[r2SCAN with the RPA's correction] TiNi2Rh [P4/mmm], neutral titanium-site vacancy: energy of a vacancy of Ti with the RPA's correction = 3.85 eV